| Compound | Symmetry | System | Functional | Remark | Result |
|---|---|---|---|---|---|
| coherent epitaxial Si0.5Ge0.5 film on Si(001) | - | Si atom (bonded to 2 Si at 2.41 to 2.47 Å and 1 Ge at 2.58 Å; 1.7 Å from the defect's centre; 0.5 Å into the Si from the interface) at a Si vacancy (charge -2; 0.7 Å into the Si0.5Ge0.5 from the interface) in a stack | PBEsol ΔSCF on HSE06 geometries | atoms' shifts narrowly missed their lab check; one small model of the interface; the frozen core made Si's shifts 12% too large in test molecules | ΔE_B(Si 2p) relative to the same atom in the defect-free system -0.14 eV; initial-state term of ΔE_B(Si 2p) relative to the same atom in the defect-free model 0.23 eV; final-state contribution to the Si 2p core-level shift relative to the same atom without the defect -0.37 eV |
| clean RuAl(110) surface with an adsorbed Au_4 cluster | - | most stable horizontal arrangement | PBEsol | - | shortest Au-Au bond length in the cluster 2.79 Å; distance to the nearest surface Al atom 2.56 Å; sum of the Bader charges of the cluster atoms -1.74 e; m_s of the cluster (Hirshfeld, net) 0.0 μB; adhesion energy from a single-point free-cluster reference at the supported geometry (positive if bound) 9.73 eV |
| a-InGaZnO4 model prepared by cooling at 270 K/ps | - | O atom (neighbours Zn at 1.96 Å (which has 4 O), Zn at 2.02 Å (4 O), Zn at 2.06 Å (4 O), In at 2.22 Å (5 O)), defect-free quenched configuration #6, spectral broadening 1 eV, measured ZnO peak used as the energy calibration standard | r²SCAN with half a core hole | such values missed their lab check; a learned potential made the glass | onset energy of the oxygen K-edge NEXAFS spectrum at the 0.25 Mb level 531.48 eV; O K-edge absorption centroid position in the 528–548 eV window 538.40 eV; O K-edge XAS peak position (1st of 3 peaks) 534.2 eV; energy of the 2nd of 3 peaks in the O K-edge XANES 540.1 eV; energy of the 3rd of 3 peaks in the O K-edge XAS spectrum 543.9 eV |
| encounter complex in the gas-phase silyl-transfer reaction between MoI4 and SiH2Cl2 yielding Mo(SiHCl2)I3 and HI | - | S = 1 | r²SCAN-D4//ωB97X-D3(BJ) | not checked against measurements | relative enthalpy at 298 K (vs. separated reactants) -4.4 kJ/mol |
| diffusion of the pair of substitutional P and a vacancy on Al sites along the Σ5 (310)[001] symmetric tilt grain boundary in CsCl-type RhAl | - | - | RPBE | not checked against measurements | migration activation energy E_a,m parallel to [001] 1.43 eV |
| a-LaAlO3 | - | reaction Al-O + H2 → Al-H + H-O of one molecule with one Al-O bond, at one 1.71 Å bond selected for low product energy, attacked Al coordinated by 4 O, leaving O by 1 Al and 2 La, its other bonds at 128° and 130° to the breaking bond | r²SCAN+rVV10 | a learned potential made the glass; other bonds change too; the molecule splits at another bond first; the attacked bond doesn't fully break | zero-point energy correction to the reaction energy (relative to the free gas and the empty glass) 0.26 eV |
| TiAlN2 | I4_1/amd | osmium diffusion via vacancies, ordered compound, not a random alloy, X_N–V_N pair (X = migrating atom) | RPBE on r²SCAN geometries | not checked against measurements; activation energies built on it missed their lab check | migration energy for three-dimensional diffusion 3.24 eV; energy of the highest solute–vacancy exchange transition state above the lowest-energy solute–vacancy pair 1.00 eV |
| wet-etch reaction in which HF in water breaks the Si-Si bond of silicon modeled as a SiF3-SiH(SiH3)2 cluster | - | extra explicit waters: 3, etchant: 1 M, mechanism: associative | LC-ωPBE-D3(BJ)/SMD//B3LYP-D4 | this method missed its lab check; the change with temperature is unreliable; B3LYP-D4 and ωB97M-V disagree, so the saddle may be misplaced; a lower path may exist | log10 of the per-bond transition state theory rate in s⁻¹ at 80 °C in 1 M etchant -4.2 |
| CF2O/Ir(100) | - | - | RPBE//rev-vdW-DF2 | the same calculation in rev-vdW-DF2 missed its lab check | surface binding energy of the adsorbate, E_b (negative if bound) 0.13 eV; formation energy with H2O(g), CH4(g), HF(g) and H2(g) as reference species 3.12 eV |
| gas-phase protolysis Mo((CH3)3CN)2Cl2 + N2H4 → Mo((CH3)3CN)2(NH2NH)Cl + HCl | - | - | PBE0-D3(BJ)//ωB97X-D3(BJ) | the same calculation in ωB97M-V missed its lab check on activation energies | enthalpy change at 298 K from the separated reactants to the singlet activated complex of step 2 of 2 21.5 kJ/mol |
| Si-N bond breaking in silicon nitride (modeled by the cluster Si(NHSiH3)(NH2)2-NHSiH3) by an aqueous etchant of HF plus H3PO4 | - | explicit solvation by 3 extra waters, 1 molar etchant in preassociated form, associative channel | ωB97M-V/SMD//B3LYP-D4 | this method missed its lab check | electronic energy of the reactant complex relative to the isolated reactants -82.9 kJ/mol; TS1 electronic energy relative to the free reactants (Si-F bond forms) -72.4 kJ/mol; first-intermediate (adduct) electronic energy relative to the free reactants -167.7 kJ/mol; E_el(TS2, Si–O forming) − E_el(separated reactants) -128.4 kJ/mol; ΔE_elec of INT2 (adduct) vs. separated reactants -152.0 kJ/mol; ΔE_elec of the third TS (2 H transfers) relative to the isolated reactants -126.7 kJ/mol |
| reaction in water with H2O and Sn(OH)3(OSnF2(OH)) as reactants and SnF2(OH)2 and Sn(OH)4 as products | - | undissociated species, c = 1 mol/L, pure H2O as implicit solvent only | DLPNO-CCSD(T)/CBS//B3LYP-D4 plus ωB97M-V/SMD solvation | checked against only a few measurements | Gibbs free energy change for the reaction at 25 °C -9.2 kJ/mol |
| CH3CHO(ads) on NiAl(100) with Al termination | - | - | optB88-vdW//rev-vdW-DF2 | the same calculation in rev-vdW-DF2 missed its lab check | surface binding energy of the adsorbate, E_b (negative if bound) -2.59 eV; formation energy (gas-phase references: CH4, H2O, H2) -0.10 eV |
| Si substituting for Hf at the 180° domain wall on (010) in ferroelectric orthorhombic (Pca2_1) HfO2 | - | with the tetragonal pattern reversed and the polar layers in register, which is locally Pbca, at -2% biaxial strain across the polar axis, charge 0, defect at (0, 0, 0) of the non-polar parent's cell, one defect per 52 Å² of wall, wall moving with oxygen crossing the cation plane | r²SCAN+rVV10 | not checked against measurements; a lower path may be missing | domain-wall step barrier through the defect, easier direction 0.368 eV; barrier to the wall stepping through the defect in the less favorable direction 0.757 eV; overall migration barrier of the domain wall past the defect in the easier direction 1.086 eV; ΔE_barrier for the DW to pass the defect, overall, harder direction 1.101 eV |
| zero-bias junction of FE Hf0.5Zr0.5O2(001) (Pca2_1) with O-terminated RuO2(100) on both sides | - | 8 cation planes thick, ordered alloy, rutile RuO2 strained to fit the film, abrupt single-domain model, polarization counted from cubic fluorite, with 1/2 O removed and 1/2 N added for each outermost cation at its top interface, polarized toward the top interface | PBEsol on r²SCAN+rVV10 geometries | not checked against measurements; an electrode reconstructed; an energy is sensitive to spin; the film became distorted at an interface; the reference film became distorted at an interface; includes any change in the interface's reconstruction | energy change from the stoichiometric interface (relative to O2 and N2 at 0 K, uncorrected) 2.94 eV per O replaced |
| Si dangling-bond site (neighbours: two O, one Ge) near the SiO2-on-Ge(001) interface | - | 1.1 Å into the amorphous SiO2 from interface 2, total charge 0, reaction: Si• + HCl → Si-Cl + H | HSE06 | one path at one site in one model; the products have a lower arrangement; not checked against measurements | energy of the reaction-path end point relative to the neutral dangling bond and HCl at infinite separation 0.77 eV |
| α-cristobalite SiO2(101) with 4.9 single silanols per nm² | - | surface O atom (bonded to H and Si, and to Mn of the adsorbate; donating an H bond to O; 0.1 Å above the adsorbate-free surface's top heavy atom) beside the adsorbed product of the step O-Mn(EtCp)* + HCOOH → O-Mn(O2CH)* + EtCpH (earlier: Mn(EtCp)2 binds at O-H and loses EtCp as EtCpH), coverage 0.61 per nm² | HSE06 ΔSCF on r²SCAN+rVV10 geometries | its lab check passed, but had no case like this; the product may have lower forms | E_B(O 1s) (adsorbate-free surface E_vac = 0, calibrated to one experimental line) 537.91 eV; binding energy offset of the oxygen 1s photoemission peak from the substrate's own peak -0.04 eV |
| amorphous In-Ga-Zn oxide (In:Ga:Zn = 2:1:2) | - | Ga atom (bonded to 4 O; 3.81 Å from the defect) at an O vacancy (charge 0; the missing O was bonded to 3 In and 1 Zn; nearest metals In at 1.7 Å, Zn at 1.8 Å, In at 2.1 Å, In at 2.6 Å and Zn at 3.5 Å) | r²SCAN | not checked against measurements; a learned potential made the glass; with the core hole its sign may differ | Ga 1s binding energy shift in the initial-state approximation, relative to the Ga mean in the pristine film 0.26 eV; initial-state contribution to the Ga 1s binding energy shift, referenced to the same atom with no defect present 0.18 eV |
| GaN | - | interstitial molybdenum atom (Mo_i), charge +1, spin 1/2, about C3v symmetry, nucleus: N with 4 Ga at 1.92 to 2.20 Å and 1 Mo at 2.25 Å, 2.25 Å from the atom with the most spin, mean of 3 alike | HSE06 | - | p contribution to the site's PAW-sphere spin magnetisation 0.024 electrons |
| a single Co adatom on two layers of pseudomorphic Ru on Rh(111) | - | - | PBEsol | the added element's arrangement is assumed | distance to the closest Ru atom at the energetically most favorable site 2.33 Å; height above the topmost atom of the clean surface at the most stable adsorption site 1.69 Å; Bader charge at the lowest-energy site 0.10 e; size of the adatom's Hirshfeld spin moment at its lowest-energy binding site 1.60 μB; energy in the hcp hollow less that in the fcc hollow -0.283 eV |
| rhombohedral Bi2Te3 | - | interstitial gold atom (Au_i) | r²SCAN+rVV10 | - | Bader charge of the Au atom in charge state +1 -0.30 e; Bader charge of the Au atom in charge state -1 -0.43 e |
| AlN | - | zinc–vacancy defect pair (Zn_Al–V_Al), charge state 0, S = 1, approximately Cs symmetry | r²SCAN on HSE06 geometries | the ground state is unsure; may be spin-contaminated | total net spin on aluminum atoms 0.01 electrons; total net spin on nitrogen atoms 2.01 electrons; total net spin on zinc atoms -0.02 electrons |
| Zn4SeS3 | P-43m | ruthenium substituting for zinc (Ru_Zn), ordered alloy | HSE06 | - | nearest-neighbour Ru–S distance, charge state +2 2.23 Å; off-center distance of the Ru dopant, charge state +2 0.03 Å; nearest-neighbour Ru–S distance, charge state +1 2.28 Å; off-center distance of the Ru dopant, charge state +1 0.16 Å; nearest-neighbour Ru–S distance, charge state 0 2.41 Å; off-center distance of the Ru dopant, charge state 0 0.09 Å |
| V_O–Cl pair near the orthorhombic HfO2(100)/amorphous SiO2 heterointerface | - | 0.7 Å deep in the o-phase HfO2, relative to interface 1 | HISS | one site in one model; the same calculation in HSE06 missed its lab check | defect charge transition energy (+1/-1) above the valence band edge of orthorhombic HfO2 6.28 eV |
| the first transition state in the aqueous cleavage of the In-O bond of In(OH)2(H2O)-OIn(OH)2(H2O) (a cluster model of In2O3) by H2SO4 | - | 3 further explicit waters, etchant at 1 mol/L, its parts already together, a path on which the metal first binds the new group; at this point: In-O forms | B3LYP-D4/C-PCM | - | interatomic distance r(In-O) for the developing bond 2.755 Å |
| amorphous In-Ga-Zn oxide (In:Ga:Zn = 2:3:1) | - | O atom (bonded to 2 In and 1 Ga; 3.74 Å from the defect) at an O vacancy (charge 0; the missing O was bonded to 1 In and 2 Ga; nearest metals Ga at 1.6 Å, In at 1.7 Å, Ga at 2.8 Å, Ga at 3.2 Å and Ga at 3.6 Å) | LAK on r²SCAN geometries | such values missed their lab check; a learned potential made the glass; includes a lasting rearrangement of the glass | ¹⁷O quadrupolar coupling constant C_Q 4.94 MHz |
| gallium zinc oxide (amorphous, 1 Ga per 5 Zn) | - | O atom (bonded to 4 Zn; 3.09 Å from the defect) at an O vacancy holding one H (charge +1; as H on metal; the missing O was bonded to 1 Ga and 2 Zn; nearest metals Ga at 1.8 Å, Zn at 1.9 Å, Zn at 2.4 Å, Zn at 3.3 Å and Zn at 3.6 Å) | r²SCAN | not checked against measurements; a learned potential made the glass; without the cell's charged background, about 0.2 eV higher per unit of positive charge; with the core hole its sign may differ | O 1s binding energy shift in the initial-state approximation, relative to the O mean in the pristine film 0.17 eV; initial-state contribution to the O 1s binding energy shift, referenced to the same atom with no defect present 0.31 eV |
| grain boundary diffusion of Cu along the Σ5 (310)[001] symmetric tilt grain boundary in fcc Al | - | - | RPBE | the same calculation in r2SCAN missed its lab check | E_a along [001], with any defect formation energy included 0.54 eV; E_a along [1-30], with any defect formation energy included 1.12 eV; change in diffusion activation energy from bulk to boundary (direction of lowest activation energy) -0.60 eV; activation enthalpy of s·δ·D_gb relative to volume diffusion, lowest-energy direction -0.94 eV |
| fluorinated monoclinic HfO2(-111), with 18.3 F per nm² | - | ligand transfer F* + AlCl(CH3)2 → CH3* + AlFCl(CH3), which hands CH3 to a top Hf atom (originally bonded to 5 F and 3 O), 1.31 nm² cell | RPBE//r²SCAN+rVV10 | not checked against measurements; the starting site has a lower form; the surface is metastable, as it has a lower form | energy of the most stable bound state found, relative to the separated reactants -1.40 eV |
| Cu substituting for Mo at the coincidence interface of tetragonal MoSi2(110) with Ti(0001) | - | one solute atom per 0.71 nm², matched at 4:9 surface cells, rotated by 0.1°, Ti strained by 2.8% and 2.5% | RPBE | not checked against measurements; an idealized interface, with no sites tried inside the Ti | impurity segregation energy at the most favourable site with respect to a substitutional lattice site in bulk MoSi2 (negative = exothermic) -2.28 eV |
| aqueous cleavage of the Ti-N bond of Ti(OH)3-NHTi(OH)3 (a cluster model of the oxidised surface of a nitride of Ti) by HF2⁻ with NH4⁺ | - | 1 M pre-complexed etchant, +3 explicit H2O, new metal-ligand bond forms first | ωB97M-V/C-PCM//B3LYP-D4 | this method missed its lab check; no saddle was found, so a constrained structure stands in for it; includes the metal's uptake of water; the metal may hold too few waters; forms with a further bridge, which can be much lower, were left out | free energy at 25 °C of the third activated complex (cleavage of the Ti-N bond) with the separated reactants taken as zero -74.3 kJ/mol |
| Ge | - | interstitial iron atom (Fe_i), at the measured lattice, charge +1, spin 3/2, about C3v symmetry, nucleus: Fe with 10 Ge at 2.52 to 2.92 Å, part of the defect and with the most spin | DD-PBE0 on HSE06 geometries | - | Voronoi spin population of the atom 2.672 electrons |